compound  space group  system  theory  remark  result
AlN  P6_3mc  Mg on Al's site at the threading screw (c-type) dislocation, Burgers vector [0001], line along [0001], lowest core structure found, one defect per 10.0 Å of line  dielectric-dependent r2SCAN hybrid on r2SCAN geometries  the same calculation in r2SCAN missed its lab check in Si  binding energy to the dislocation (positive if they attract, charge -1) 1.96 eV
W  Im-3m  Os on W's site at the 1/2⟨111⟩ edge dislocation, Burgers vector 1/2⟨111⟩, line along ⟨112⟩, glide plane (110), one defect per 7.7 Å of line  RPBE on PBEsol geometries  the same calculation in r2SCAN missed its lab check  binding energy to the dislocation (positive if they attract) 1.10 eV
GaN  P6_3mc  S on N's site at the threading mixed (a+c) dislocation, Burgers vector 1/3⟨11-23⟩, line along [0001], glide plane (1-100), lowest core structure found, one defect per 10.4 Å of line  HSE06 on r2SCAN geometries  the same calculation in r2SCAN missed its lab check in Si; may not be converged with the cell's size; the clean core glided as it trapped holes  binding energy to the dislocation (positive if they attract, Fermi level 1 eV above the valence band) 1.99 eV; binding energy to the dislocation (positive if they attract, Fermi level 2.79 eV above the valence band) 3.42 eV
Mo  Im-3m  Mn on Mo's site at the 1/2⟨111⟩ 71° mixed dislocation, Burgers vector 1/2⟨111⟩, line along ⟨111⟩, glide plane (110), one defect per 8.1 Å of line  RPBE on PBEsol geometries  the same calculation in r2SCAN missed its lab check in other metals  binding energy to the dislocation (positive if they attract) 0.78 eV
Ir  Fm-3m  Sc on Ir's site at the 1/2⟨110⟩ 60° dislocation, Burgers vector 1/2⟨110⟩, line along ⟨110⟩, glide plane (111), one defect per 8.1 Å of line  RPBE on PBEsol geometries  the same calculation in r2SCAN missed its lab check in other metals  binding energy to the dislocation (positive if they attract) 0.88 eV
AsGa  F-43m  interstitial Ni at the As core of the 90° Shockley partial, Burgers vector 1/6⟨112⟩, line along ⟨110⟩, glide plane (111), core structure: glide set, with the double-period reconstruction, one defect per 16.0 Å of line  r²SCAN  this method missed its lab check in Si; includes the potential of a charged line, which depends on the cell  binding energy to the dislocation (positive if they attract, Fermi level 0.2 eV above the valence band) 0.85 eV; binding energy to the dislocation (positive if they attract, Fermi level 0.82 eV above the valence band) 1.99 eV
Si  Fd-3m  Sb on Si's site at the Lomer edge dislocation, Burgers vector 1/2⟨110⟩, line along ⟨110⟩, glide plane (001), core structure: 5/7 ring, one defect per 15.4 Å of line  HSE06 on r2SCAN geometries  the same calculation in r2SCAN missed its lab check; the crystal between the cell's cores is strongly sheared  binding energy to the dislocation (positive if they attract, Fermi level 0.23 eV above the valence band) 0.55 eV; binding energy to the dislocation (positive if they attract, Fermi level 0.93 eV above the valence band) 0.65 eV
Ru  P63/mmc  Hf on Ru's site at the prismatic ⟨a⟩ edge dislocation, Burgers vector 1/3⟨11-20⟩, line along [0001], glide plane (1-100), one defect per 8.5 Å of line  RPBE on PBEsol geometries  the same calculation in r2SCAN missed its lab check in other metals  binding energy to the dislocation (positive if they attract) 2.04 eV
CSi  P6_3mc  S on C's site at the Si core of the basal 90° Shockley partial, 4H polytype, Burgers vector 1/3⟨1-100⟩, line along ⟨11-20⟩, glide plane (0001), core structure: glide set, with the double-period reconstruction, one defect per 12.3 Å of line  HSE06 on r2SCAN geometries  the same calculation in r2SCAN missed its lab check in Si  binding energy to the dislocation (positive if they attract, Fermi level 0.6 eV above the valence band) 1.28 eV; binding energy to the dislocation (positive if they attract, Fermi level 2.91 eV above the valence band) 1.59 eV
Al  Fm-3m  Sn on Al's site at the 1/2⟨110⟩ edge dislocation, Burgers vector 1/2⟨110⟩, line along ⟨112⟩, glide plane (111), one defect per 9.8 Å of line  r2SCAN on PBEsol geometries  this method missed its lab check  binding energy to the dislocation (positive if they attract) 0.52 eV
Ge  Fd-3m  Ga on Ge's site at the perfect screw dislocation, Burgers vector 1/2⟨110⟩, line along ⟨110⟩, core structure: glide set, reconstructed with a double period, one defect per 16.1 Å of line  dielectric-dependent r2SCAN hybrid on r2SCAN geometries  the same calculation in r2SCAN missed its lab check in Si; an electronic state is unsure  binding energy to the dislocation (positive if they attract, charge -1) 0.15 eV
Rh  Fm-3m  Ti on Rh's site at the 1/2⟨110⟩ 60° dislocation, Burgers vector 1/2⟨110⟩, line along ⟨110⟩, glide plane (111), one defect per 8.0 Å of line  PBEsol  the same calculation in r2SCAN missed its lab check in other metals  binding energy to the dislocation (positive if they attract) 0.30 eV